DFT results

Compound	Symmetry	Case	Theory	Result
Cd3HgSe2Te2	Pmm2	-	SCAN	computed direct band gap 0.355 eV
LiBS2 (lithium metathioborate)	R3m	P = 6 GPa	PW91	hole eff. mass (directional harmonic avg.) 0.797 m_0
YSc2Al3N6	C2/m	-	PET-OMAD-S (machine-learned potential)	E_form -1.4 eV per atom
HfPtSe2Te2	P2/m	-	r2SCAN meta-GGA	mean density of states in a window of roughly ±0.2 eV centred on EF 0.177 states/eV per atom